Calculated properties

| Formula | Space group | Theory | Remark | Energy of formation [eV per atom] |
|---|---|---|---|---|
| CuAuSn | I4/mmm, tetragonal | vdW-DF3-opt2 | - | -0.09 |
| Ti2InZn | P4/mmm, tetragonal | HSE06 hybrid DFT | doubtful: it includes the strain energy of another functional's geometry | -0.16 |
| HfTi2Pt4Bi4 | I-42m | BEEF-vdW | doubtful: it includes the strain energy of another functional's geometry | -0.44 |
| YCu4Ga | Cmmm, orthorhombic | vdW-DF2 | doubtful: it includes the strain energy of another functional's geometry | -0.19 |
| Be2CdZn3Te6 | P3m1, trigonal | r2SCAN meta-GGA | - | -0.49 |
| Mg6Cu2Pd | P-3m1, trigonal | rMS-RPBEl | - | -0.17 |
| Cu2GaScS4 | I-42m, tetragonal | r2SCAN meta-GGA | - | -1.04 |
| SrScInSnO6 | R3, rhombohedral | r2SCAN meta-GGA | - | -2.60 |